compound & space group & case & functional & remark & defect formation energy [eV] \\
\hline
orthorhombic Ga6SbBi5 & Pmm2 & neutral gallium vacancy defect (VGa) (site 4 of 4), 24-atom supercell, referenced to the pure elements & r2SCAN & - & 1.3 \\
trigonal ScInAlN3 & P3m1 & neutral aluminum vacancy defect (VAl), 24-atom supercell, referenced to the pure elements & r2SCAN & doubtful: it includes the strain energy of another functional's geometry & 7.7 \\